First-principles data

Zn5S4Te in I-4m2, tetragonal, (100)-oriented surface, 7.8 Å slab by DFT-PBEsol (remark: doubtful: the cells may differ in a second way, such as a distortion that only some of them made, so their differences needn't come from the stated change) → electron affinity χ 3.6 eV
vacancy-ordered double perovskite Cs2WCl6 in Fm-3m, cubic, (110)-oriented surface, 3.6 Å slab by vdW-DF-C09 (remark: doubtful) → WF 3.8 eV
MgZnGe2O6 in Cm, monoclinic by mBJ → electron effective mass 0.42 m₀
LaY2LuO6 in P3m1, trigonal, Lu-site Sn, 1 out of 4 by vdW-DF (remark: doubtful: it includes the strain energy of another functional's geometry) → energy of substitution 6.4 eV
RhCo in Pmmn, orthorhombic, (100)-oriented surface, 7.8 Å slab by DFT-r2SCAN (remark: doubtful: it includes the strain energy of another functional's geometry) → surface energy 2.3 J/m2
ZrSe3 in P21/m, monoclinic, neutral Se interstitial, 32-atom host supercell, Se-rich regime by PBE+D3(BJ) → defect formation energy 1.6 eV
K2AlF5 in P4/mmm, tetragonal by DFT-r2SCAN → heat of formation -3.5 eV/atom
4H-Ge in P63/mmc, (0001) surface, 19.7 Å film, hydrogen-capped by DFT-PBE → ionization potential (IP) 4.1 eV
GeAsSe, Ge-site Ga (site 2 of 2) in a sheet, 1 out of 8 by DFT (LDA) (remark: doubtful: it includes the strain energy of another functional's geometry) → energy of substitution 0.3 eV
WMoSi4, (010)-oriented slab, ~8 Å slab cut parallel to the {001} planes of the tetragonal parent structure by DFT-PBE (remark: doubtful) → electronic density of states near the Fermi level (within about 0.2 eV) 0.484 states/eV per atom
KMgZn3AsO3 in Amm2, orthorhombic by DFT-PBE → heat of formation -1.1 eV/atom
TaNbCN in P3m1, trigonal, (11-20)-oriented surface, 7.5 Å slab by DFT-r2SCAN → surface energy 3.1 J/m2
V2NbTa2C5 in Immm, (010) surface, 8.8 Å film by rev-vdW-DF2 → electronic density of states near the Fermi level (within about 0.2 eV) 0.475 states/eV per atom
BaSrTiSnO6 in Pmmm by DFT (LDA) → average volume per atom 13 A^3/atom
Zr2As3PS12 in Pm, monoclinic by DFT-PBE → average distance between P and its 4 nearest neighbours 2.135 angstrom, average distance between As and its 4 nearest neighbours 2.272 angstrom
FeTeS in Pmn21 by DFT-PBE → unit-cell parameter a 3.664 angstrom, unit-cell edge length b 4.857 angstrom, unit-cell parameter c 5.858 angstrom
TiRh in R-3m, rhombohedral, (11-20)-oriented surface, 7.3 Å slab by vdW-DF-cx → electronic density of states near the Fermi level (within about 0.2 eV) 1.158 states/eV per atom
Pt6TiSi2 in P3, trigonal, Si-site Zn (site 1 of 2), 1 out of 6 by DFT-PBEsol → unit-cell parameter a 6.776 angstrom, unit-cell parameter c 3.333 angstrom, average distance from the impurity site to the 9 nearest atoms 2.663 angstrom, volumetric strain based on volume per atom -0.007 %
TaSi2 in I4/mmm, tetragonal, (001)-oriented surface, 4.1 Å slab by DFT-PBEsol → average distance from each atom to its closest neighbor 2.513 angstrom, film thickness (nucleus to nucleus) 2.463 angstrom, shortest interatomic distance 2.463 angstrom
Nb2AsP in Imm2, orthorhombic, (010)-oriented surface, 5.1 Å slab by WC+SOC → WF 4.5 eV
cubic Ag2O in Pn-3m, cubic, neutral missing Ag atom, 24-atom host supercell, Ag-rich regime by DFT-PBEsol → defect formation energy 0.6 eV
BeTiB in P-6m2, (11-20) surface, 6.6 Å film by DFT (LDA) → WF 4.4 eV
Hf2S2TeSe, sheet by SCAN → electron affinity χ 5.2 eV
tetragonal BiOI by r2SCAN+D3(BJ) → calculated band gap 1.9 eV; vs experiment: band gap 1.7 eV (matlockite, indirect, approximate value)
RuIrPtNiAl4 in Pmmm, orthorhombic by DFT-PBEsol → unit-cell parameter a 3.020 angstrom, unit-cell edge length b 5.811 angstrom, unit-cell parameter c 5.959 angstrom
β-InSe in P63/mmc, sheet, 2 layers by HSE06@PBE → ionization potential (IP) 6.0 eV
TiW2Se3Te3, 2D sheet by HSEsol (remark: doubtful: this k-mesh is coarse for a metal) → WF 5.1 eV
CdZrNi2In in Cmmm, orthorhombic by LAK (remark: doubtful: it includes the strain energy of another functional's geometry) → heat of formation -0.1 eV/atom
ZrSiC2 in P63mc, hexagonal, (10-10)-oriented surface, 8.5 Å slab by HSE06@PBE → calculated minimum direct energy gap 1.165 eV
ThPb, (11-20)-oriented slab, ~9 Å thick, outermost Pb replaced by In by DFT-PBEsol → WF 3.3 eV
NbSi2 in P3112, trigonal, Nb-site Ta, 1 out of 9 by PET-OMAD-S (machine-learned potential) → energy of substitution 0.2 eV
Ga2ScAlO6 in P1, triclinic by DFT-PBEsol → average distance between Sc and its 4 nearest neighbours 2.004 angstrom